{"formula": "As₂B₃P₂Sb", "sg": "No. 156", "xc": "rev-vdW-DF2", "atomic volume [Å³ per atom]": 15.8}